{"formula": "tetragonal Ca2CuN2", "sg": "I4/mmm", "case": "neutral native Cu interstitial (Cu_i), 25-atom supercell, referenced to the pure elements", "xc": "PBEsol", "E_form [eV]": 1.66}
{"formula": "cubic VIr7", "sg": "Fm-3m", "case": "neutral Ir vacancy (Vac_Ir) (next to 12 Ir), 32-atom supercell, Ir-rich conditions", "xc": "MACE-MPA-0 (machine-learned potential)", "E_form [eV]": 2.33}